| Formula | Symmetry | Method | Calculated band gap [eV] | measured |
|---|---|---|---|---|
| TiGe2 | I4/mmm | HSE06 | 0.0 | TiGe2 (Fddd): band gap = 0 eV (metallic, no gap) |
| PI$_5$ | P4/nmm | v2-sregTM | 0.0 | - |